Calculated properties

compound, symmetry, functional, modulus of rigidity [GPa], Young's modulus [GPa]
W2NiPt3, Pmmm, r²SCAN, 139, 361
Ca18HfSn11O42 (calcium hafnium tin oxide), P1, r²SCAN, 72, 185
ordered ZnIn2Se3.5S0.5, R3m, r²SCAN, 26, 69
AuCd-type MoIr, -, r²SCAN, 182, 462
MgIn6Ti(BO3)8, R-3, r²SCAN, 79, 205
MgHf4Nb6Sn4C8, P2/m, r²SCAN, 80, 201
intermetallic SrPtZn, P63/mmc, r²SCAN, 26, 68
Ti2Ag2C (titanium silver carbide), R-3m, r²SCAN, 67, 170
Ga2S3, Cmc21, r2SCAN+rVV10, 27, 65
Cs3Mg2Cl7 (cesium magnesium chloride), I4/mmm, r²SCAN, 11, 29
Zr3C2Po, P63/mmc, r²SCAN, 94, 234
Sc6Cu16Si7 (scandium copper silicide), Fm-3m, DFT-LDA, 81, 206